Computed values

With LAK on r²SCAN geometries, we obtain for a Ga atom (bonded to 4 O; 3.22 Å from the defect) at an O vacancy holding one H (charge -1; as H on metal; the missing O was bonded to 2 In, 1 Ga and 1 Zn; nearest metals In at 2.1 Å, Ga at 2.1 Å, Zn at 2.2 Å, In at 2.3 Å and Zn at 3.3 Å) in non-crystalline InGaZnO4 (remark: such values missed their lab check; a learned potential made the glass; it may ionize in a larger cell; metals trap two of the electrons, and in HSE06 such forms are almost never as stable as charge +1) a ⁷¹Ga NMR quadrupolar coupling parameter C_Q of -20.2 MHz.

Calculations on a Ga dangling bond back-bonded to three N atoms near the interface of Si3N4 on the polar faces of GaN (0.6 Å into the GaN from interface 1, the Ga face, (0001), of GaN against Si3N4, total charge 0, reaction: Ga• + H2 → Ga-H + H) with LC-ωPBE (remark: one path at one site in one model; the released atom ends up bonded, not free; not checked against measurements) yield an energy of the reaction-path starting point relative to the neutral dangling bond and H2 at infinite separation of 0.71 eV, an energy at the top of the minimum-energy path relative to the unreacted neutral dangling bond and isolated H2 of 1.31 eV, a final-state energy relative to the isolated neutral dangling bond and gas-phase H2 of -0.02 eV and a reaction energy referenced to isolated reactants, with the products fully separated of 1.01 eV.

Calculations on the gas-phase reaction PbEt4 → PbEt3 + Et with a collision-limit estimate on ωB97M(2)//PBE0-D3(BJ) (remark: not checked against measurements) yield a log10 of an upper bound on the high-pressure rate constant in s⁻¹ at 200 °C of -5.3, a log10 of an upper bound on the high-pressure rate constant in s⁻¹ at 300 °C of -0.9 and a log10 of an upper bound on the high-pressure rate constant in s⁻¹ at 400 °C of 2.1.

With r²SCAN+rVV10, we obtain for the etch step F2(g) → F (on 1 Hf) + F (on 2 Hf) (F2 breaking its F-F bond) on clean monoclinic HfO2(-111) surface (cell area 1.31 nm²) (remark: not checked against measurements; no saddle was found) a transition-state energy relative to the initial state of the path of 0.00 eV.

With r²SCAN, we obtain for a Ga atom (neighbours O at 1.88, 1.89 and 1.93 Å; nearest metal Zn at 2.98 Å; 1.85 Å from the defect) with the most spin in its sphere at an O vacancy (charge +1; the missing O was bonded to 1 In and 3 Ga; nearest metals Ga at 1.8 Å, Ga at 2.1 Å, Ga at 2.5 Å, In at 2.5 Å and Ga at 3.2 Å) in amorphous In-Ga-Zn oxide (In:Ga:Zn = 1:4:1) (remark: a learned potential made the glass; this form is never the stable one in HSE06) an integrated s spin density within the atom's PAW sphere of 0.174 electrons, a p contribution to the atom's net spin in its projector augmented-wave (PAW) sphere of 0.134 electrons and a d-projected spin population within the atomic PAW sphere of 0.000 electrons.

Calculations on Al-terminated θ-CuAl2(110) under a thin melt-quenched SiOCH layer (layer of 53 atoms per nm², mean of 2 samples, cut with its top layer 1.35 Å above the next (Al) layer, termination variant 1, 163 Å² surface cell) with PBEsol + Boltzmann transport (remark: the same calculation in r2SCAN missed its lab check on pure metals; a learned potential made the layer) yield a 1 - p (0 for a specular surface) of 0.633, a thickness-normalized surface resistivity contribution, Δρ·t per surface, thick film, current-direction average of 7.90 μΩ cm nm, an excess resistivity × film thickness per surface, thick-film limit, for current flow along [001] of 7.07 μΩ cm nm and an excess resistivity × film thickness per surface, thick-film limit, for current flow along [1-10] of 8.73 μΩ cm nm.

Calculations on the gas-phase dissociative ionization e⁻ + Co(EtCp)H → Co(EtCp) + H⁺ + 2 e⁻ with B2GP-PLYP-D3(BJ)//ωB97X-D3(BJ) (remark: not checked against measurements) yield a thermodynamic threshold (T = 0 K) of 16.23 eV.

With rev-vdW-DF2, we obtain for the reaction Ru(CH3)(Cp)* → Ru(Cp)* + CH3* on Ru(0001) (remark: this method puts whole depositions too far uphill) a surface reaction energy ΔE, each adsorbate in its own cell of -0.47 eV.

Calculations on aqueous-phase scission of the germanium–tellurium bond in GeH2(OH)-TeGeH3 (a molecular model for GeTe) by H3PO4 (1 M etchant, +3 explicit H2O, direct reaction, no adduct formed) with ωB97M-V/SMD//B3LYP-D4 (remark: this method missed its lab check) yield a ΔG_RC relative to isolated reactants (T = 25 °C) of 18.2 kJ/mol and a ΔG of the product complex vs. separated reactants (25 °C) of 59.0 kJ/mol.

Calculations on m-ZrO2 (space group P21/c) with uncompensated oxygen vacancies at 1.56% of oxygen sites (supercell of Zr32O63, σ_ij = 0 for all components) with r²SCAN+rVV10 yield a monoclinic cell angle of 99.1 degrees and a volume/cation of 34.95 Å³.

With r²SCAN+rVV10, we obtain for the etch step (*Ge)2(*GeH)GeH + HF(g) + H2O(g) → (*Ge)(*GeH)GeHF + *GeH + H2O(g) (HF breaking the Ge-Ge back bond, with H2O as the proton's relay) on hydrogen-passivated Ge(100)-2×1 surface with one hydrogen atom on each dimer atom (in-plane cell area of 1.28 nm²) a bond length d_Ge–F in the product for the bond formed in the reaction of 1.77 Å and a bond length d_Ge–H in the product for the bond formed in the reaction of 1.53 Å.

With harmonic transition-state theory on rev-vdW-DF2, we obtain for the formation of Al(CH3CH(CH2)CH3)2Br* and TiBr3* from Al(CH3CH(CH2)CH3)2* and TiBr4* on the Al termination of Al3Ti(110) (remark: this method missed its lab check on barriers; the program warned about an electronic state; close to its periodic image, so may depend on the cell's size; further bonds break past the saddle) a log₁₀(k_1/s⁻¹), forward step, per site with θ = 1 for each adsorbed reactant, T = 200 °C of 6.5, a log₁₀(k_1/s⁻¹), forward step, per site with θ = 1 for each adsorbed reactant, T = 300 °C of 7.5, a log₁₀(k_1/s⁻¹), forward step, per site with θ = 1 for each adsorbed reactant, T = 400 °C of 8.1 and a log10 of the reverse rate constant in s⁻¹ at 300 °C, per site at unit coverages of 9.9.

With CCSD(T)//ωB97X-D3(BJ), we obtain for the dipolar dissociation (DD) channel e⁻ + GeF3Cl → Cl⁻ + [GeF3]⁺ + e⁻ (gas phase) (remark: not checked against measurements) a thermodynamic threshold (T = 0 K) of 10.58 eV.

Calculations on ZnHCl⁺ → ZnH⁺ + Cl (gas phase) with ωB97M-V//ωB97X-D3(BJ) (remark: not checked against measurements) yield an energy change on dissociation at 0 K of 1.15 eV.

Calculations on a 4-monolayer WSe2 film stacked AbA, CaC, BcB, CbC from bottom to top (stacking sequence read from the bottom up, capital letters denote anions) with optB86b-vdW (remark: not checked against measurements) yield a mean on-site electrostatic potential of layer 2 with respect to that of layer 1 (layers labeled from the bottom) of 58.4 mV, a mean on-site electrostatic potential of layer 3 with respect to that of layer 2 (layers labeled from the bottom) of 49.9 mV and a mean on-site electrostatic potential of layer 4 with respect to that of layer 3 (layers labeled from the bottom) of -8.3 mV.

With ωB97X-D3(BJ), we obtain for gaseous MoH(NH2)I4 a net dipole moment of 1.79 D.

With B2GP-PLYP-D3(BJ)//ωB97X-D3(BJ), we obtain for gaseous Pd(allyl)(OH) (name: (allyl)(hydroxo)palladium) (remark: not checked against measurements) a vertical ionization potential of 8.72 eV, an adiabatic ionization energy of 8.41 eV, an EA (vertical) of 0.36 eV, an adiabatic EA of 0.78 eV and a negative-ion vertical detachment energy of 1.08 eV.

With r²SCAN, we obtain for interstitial Au in cubic Y2O3 (Ia-3) a Q_Bader(Au), q = +4 of 1.09 e, a Q_Bader(Au), q = +3 of 0.92 e and a Q_Bader(Au), q = +1 of 0.25 e.

With r²SCAN, we obtain for the Σ5 (310)[001] symmetric tilt grain boundary in CsCl-type IrAl a radius of the largest interstitial hole, to the nearest nucleus of 2.25 Å.

With r²SCAN+rVV10, we obtain for the reaction O-H* + MoOCl4 → O-MoOCl3* + HCl on OH-terminated amorphous TiO2 (4.1 OH nm⁻²) (supercell area of 1.46 nm²) (remark: this method missed its lab check on barriers; a lower path may exist; one patch of a glass that a learned potential made) an activation barrier from the adsorbed state of 0.56 eV and a transition-state energy relative to the separated reactants of -0.69 eV.

With r²SCAN+rVV10, we obtain for wurtzite AlN with Zn on 16.7% of the cation sites and Ti on 16.7% of the cation sites ((0001) film at 0% biaxial strain, one quasi-random Al32Zn8Ti8N48 cell) (remark: not checked against measurements) a longitudinal sound velocity v_33^D of 9.11 km s⁻¹.

With rev-vdW-DF2, we obtain for migration of the O atom deeper into Ta at its (110) surface (1.6 O atoms per nm², from the lowest-energy adsorption site to the lowest-energy subsurface site at depth ≤ 2.15 Å) a zero-point-exclusive overall barrier height of 1.99 eV, a zero-point energy (ZPE) contribution to the activation barrier of -0.01 eV and a prefactor of the rate constant at 300 °C of 6e+12 s⁻¹.

Calculations on (001)-oriented polar orthorhombic Hf0.5Zr0.5O2 (space group Pca2_1) between short-circuited (110)-oriented tungsten electrodes (8 cation layers, chemically ordered alloy, body-centered cubic W strained into lattice match with the film, sharp-interface monodomain model, P relative to Fm-3m fluorite, top-interface H excess of 1/2 per terminating cation, polarized from bottom to top) with LDA on r²SCAN+rVV10 geometries (remark: not checked against measurements) yield a change in the top electron barrier on going from the stoichiometric to the off-stoichiometric interface of -0.12 eV.

With PBEsol + transition-state theory with r²SCAN vibrations, we obtain for ZrSi2 (Cmcm) (0.2 at.% excess Zr) (remark: the same calculation in r2SCAN missed its lab check on diffusion in compounds; a lower path may exist) an E_a of the net-transport (non-tracer) diffusivity of Zr along a at 300 °C of 2.25 eV, a log10 D_Zr (cm²/s) at 100 °C, ∥ a, net transport, not tracer of -34.9, a log10 D_Zr (cm²/s) at 300 °C, ∥ a, net transport, not tracer of -24.1 and a log10 D_Zr (cm²/s) at 400 °C, ∥ a, net transport, not tracer of -21.2.